First-principles data

We ran DFT (LDA) on Rh-site Ir in RhZnMgO$_4$ (Imma) (1 of 4 replaced) and found that its density of states within about 0.4 eV of the Fermi level is 0.574 states/eV per atom, its spin polarisation near the Fermi level is -1.38 %, its net spin moment of the cell is 0.714 μB and its largest spin moment on one atom is 0.550 μB.
We ran DFT (r2SCAN) on a neutral native Pb interstitial in PbZrCa$_2$O$_6$ (R3) (vs. pure elements, 40 atoms/cell) and found that its formation energy is 4.29 eV.
When Zn substituting for Nb in WC-type NbN (P-6m2) (12.5% Zn) is calculated with MS-PBEl, the density of states within about 0.4 eV of the Fermi level is 0.406 states/eV per atom.
When Cu$_3$Pd$_{13}$ (Amm2) is calculated with DFT (PBEsol), the density of states within about 0.4 eV of the Fermi level is 1.435 states/eV per atom.
When the (010) face of WSrBa$_2$O$_6$ (C2/m) (film 6.0 angstroms in thickness) is calculated with hybrid DFT (HSE06), the surface energy is 0.78 J/m².
We ran r²SCAN+D3(BJ) on a 2D sheet of ZrSe$_2$I$_2$ (C2/m) (layer number N = 1) and found that its formation energy is -1.12 eV per atom.
When Co$_8$BC$_3$ (C2/m) is calculated with hybrid DFT (HSE06), the density of states within about 0.4 eV of the Fermi level is 0.199 states/eV per atom, the spin polarisation near the Fermi level is -34.79 % and the largest spin moment on one atom is 1.322 μB.
We ran BEEF-vdW on Cd4OS3 (Pmn21) and found that its volume is 24.0 Å³ per atom.
When the (100) face of matlockite-type BaFI (film 11.5 angstroms in thickness) is calculated with DFT (PBEsol), the electron affinity is 1.49 eV.
We ran DFT (PBEsol) on CuTi$_6$Te$_2$ (P-62m) and found that its density of states within about 0.4 eV of the Fermi level is 0.883 states/eV per atom.
We ran DFT (r2SCAN) on Al$_5$Co$_2$Rh$_3$ (P2/m) and found that its formation energy is -0.91 eV per atom.
When Sb$_4$SiSe$_8$ (F-43m) is calculated with MN15-L, the onset of strong absorption (10 per μm) is 1.800 eV, the reflectance at 589 nm is 37.72 %, the refractive index at 589 nm is 4.093, the extinction coefficient at 589 nm is 0.591, the refractive index at 193 nm is 1.246 and the extinction coefficient at 193 nm is 1.727.
When Rb substituting for K in KICl2 (P63/mmc) (1 in 8) is calculated with DSH, the calculated widest gap near the Fermi level is 5.137 eV and the calculated gap between filled and empty levels is 5.137 eV.
When Na4Ag2PSb (Amm2) is calculated with DFT (r2SCAN), the lattice constant a is 5.643 Å, the lattice constant b is 8.954 Å and the lattice constant c is 7.567 Å.
When ordered Sr$_{0.5}$Ca$_{0.5}$Te$_2$ (P4/nbm) is calculated with PET-MAD-S 1.6 (machine-learned potential), the bulk modulus is 36 GPa.
When the (110) face of Heusler Fe$_2$MnGe (film 6.0 angstroms in thickness) is calculated with hybrid DFT (HSE06), the magnetic moment is 2.25 μB per atom.